Calculated properties

Formula	Space group	Theory	Remark	E_f [eV per atom]
CsAlSeS	Ama2	PET-OMAD-S (machine-learned potential)	-	-1.25
Pb₂AlTaO₆	R3̄	HSE06	-	-2.23
Cu₃Hg₂In₃Te₈	P4̄	AM05	doubtful: it includes the strain energy of another functional's geometry	-0.17
Na2AgAsSe4	I-4	r2SCAN	-	-0.58